Calculated properties

Task: estimate the HSE result for VZrCN in #160.
Answer: formation energy from the elements -1.04 eV/atom